Compound, System, Functional, Remark, Electronic density of states D(EF) in cation layer 7 [per eV per cation], Electronic density of states D(EF) in cation layer 8 [per eV per cation]
orthorhombic (Pca2_1) Hf0.5Zr0.5O2(001) ferroelectric capacitor with W(110) electrodes at zero bias, "film of 8 cation layers, cation-ordered alloy, lattice-matched bcc W, sharp interfaces and a single domain, cubic fluorite as the P = 0 reference, upward polarization, one extra H atom between bottom-counted cation planes 5 and 6, areal density (1/79) Å⁻², no net charge in the cell, plane numbering starting at the interface P points away from", r²SCAN+rVV10, not checked against measurements, 0.0081, 0.22
a shorted capacitor of wurtzite AlN (0001) between Al(111) electrodes, "8 cation planes thick, fcc Al strained to fit the film, abrupt single-domain model, polarized from bottom to top, with one N vacancy in the outermost layer at the top interface, one per 58 Å², neutral cell, planes counted from the interface that the polarization points away from", r²SCAN+rVV10, not checked against measurements; an electrode reconstructed, 0.0063, 0.042